Calculated properties

ScInN2 in R-3m, -1.2% biaxial strain in the (10-10) plane / PBEsol / bulk modulus: 210 GPa